{"formula": "VCl3", "case": "isolated sheet, biaxially strained in plane by -1.2%", "xc": "BLYP", "work function [eV]": 5.82}